First-principles data

| crystal | case | functional | remark | log10 of the forward rate constant from the adsorbed state (s⁻¹) at 400 °C |
|---|---|---|---|---|
| TiN(100) (clean surface) | reaction MoCl5 → MoCl4* + Cl* at a full inhibitor layer of methanesulfonic acid (bound by MeSO3H → CH3SO3* + ½ H2; 5.6 per nm²), 1.78 nm² surface unit cell, gas-phase pressure of 10 Pa | transition-state theory on rev-vdW-DF2//r2SCAN+rVV10 | not checked against measurements; from a constrained structure, not a true saddle; the adsorbed precursor is ionized, so this holds only at about one per cell; with estimated vibrations | -23.2 |